DFT results

Calculations on an O atom (bonded to 1 In, 1 Ga and 2 Zn; to 1 In, 1 Ga and 1 Zn without the defect; 3.36 Å from the defect) at interstitial H (charge -1; as H on metal; nearest metals Zn at 1.7 Å, Ga at 1.9 Å, Ga at 2.8 Å, In at 2.8 Å and Zn at 2.9 Å) in amorphous In-Ga-Zn oxide (In:Ga:Zn = 1:3:6) with HSE06 on r²SCAN geometries (remark: such values missed their lab check; a learned potential made the glass; usually not the lowest form at this charge) yield an oxygen-17 quadrupolar coupling C_Q of 3.52 MHz.
Calculations on an O atom (bonded to 1 In and 3 Zn; 3.26 Å from the defect) at an O vacancy with one H 2.3 Å away (charge -1; as H on metal; the missing O was bonded to 1 In and 2 Zn; the metals nearest to the vacant site are Zn at 1.5 Å, Zn at 1.6 Å, In at 1.8 Å, In at 3.0 Å and In at 3.7 Å) in amorphous In-Zn oxide (In:Zn = 5:1) with DFT (r2SCAN) (remark: such values missed their lab check; a learned potential made the glass; it may ionize in a larger cell; metals trap two of the electrons, and in HSE06 such forms are almost never as stable as charge +1) yield an oxygen-17 quadrupolar coupling C_Q of 3.17 MHz and a quadrupolar asymmetry parameter ηQ of 0.25.
Calculations on an O atom (bonded to 2 In, 1 Ga and 1 Zn; 3.30 Å from the defect) at interstitial H (charge +1; as a hydroxyl; nearest metals In at 2.7 Å, In at 2.8 Å, In at 3.0 Å, Ga at 3.2 Å and Ga at 3.3 Å) in a-InGaZnO4 at a low density of 5.53 g/cm³ with LAK on r²SCAN geometries (remark: such values missed their lab check; a learned potential made the glass; includes a lasting rearrangement of the glass; the sign means little, as η is near 1) yield an oxygen-17 quadrupolar coupling C_Q of 3.13 MHz.
With r²SCAN with semicore states, we obtain for an O atom (bonded to 3 In and 1 Zn at 2.03 to 2.25 Å) in amorphous In-Ga-Zn oxide (In:Ga:Zn = 3:2:1) (defect-free, quenched sample 5) (remark: such values missed their lab check; a learned potential made the glass; the sign means little, as η is near 1) an oxygen-17 quadrupolar coupling C_Q of -1.75 MHz.
With HSE06 on r²SCAN geometries, we obtain for an O atom (bonded to 3 Ga; 3.06 Å from the defect) at an O vacancy (charge +2; the missing O was bonded to 2 Ga and 1 Zn; nearest metals Zn at 2.1 Å, Ga at 2.4 Å, Ga at 2.6 Å, Ga at 2.9 Å and Ga at 3.2 Å) in amorphous Ga-Zn-O with Ga:Zn = 5:1 (remark: such values missed their lab check; a learned potential made the glass) an oxygen-17 quadrupolar coupling C_Q of 5.39 MHz.
With DFT (r2SCAN), we obtain for an O atom (bonded to 2 Ga and 2 Zn; 2.49 Å from the defect) at an O vacancy holding one H (charge -1; as H on metal; the missing O was bonded to 1 Ga and 3 Zn; nearest metals Ga at 1.7 Å, Zn at 1.9 Å, Zn at 2.1 Å, Zn at 2.3 Å and Ga at 3.5 Å) in amorphous Ga-Zn-O with Ga:Zn = 1:2 (remark: such values missed their lab check; a learned potential made the glass; metals trap two of the electrons, and in HSE06 such forms are almost never as stable as charge +1; the sign means little, as η is near 1) an oxygen-17 quadrupolar coupling C_Q of -2.14 MHz and a quadrupolar asymmetry parameter ηQ of 0.99.
Calculations on an O atom (bonded to 1 Ga and 3 Zn; 3.48 Å from the defect) at interstitial H (charge -1; as a hydroxyl; nearest metals Ga at 2.4 Å, Zn at 2.6 Å, Zn at 2.7 Å, Zn at 3.1 Å and Ga at 3.2 Å) in amorphous Ga-Zn-O with Ga:Zn = 2:1 with DFT (r2SCAN) (remark: such values missed their lab check; a learned potential made the glass; metals trap two of the electrons) yield an oxygen-17 quadrupolar coupling C_Q of -1.53 MHz and a quadrupolar asymmetry parameter ηQ of 0.60.
Calculations on an O atom (neighbours Ga at 1.88 Å (which has 6 O), In at 2.20 Å (5 O), In at 2.25 Å (6 O), In at 2.26 Å (6 O); 2.52 Å from the defect) at interstitial H (charge -1; as H on metal; nearest metals In at 1.8 Å, In at 1.9 Å, In at 3.0 Å, In at 3.1 Å and In at 3.1 Å) in amorphous In-Ga oxide (In:Ga = 3:1) with LAK on r²SCAN geometries (remark: such values missed their lab check; a learned potential made the glass; usually not the lowest form at this charge) yield an oxygen-17 quadrupolar coupling C_Q of -2.89 MHz and a quadrupolar asymmetry parameter ηQ of 0.69.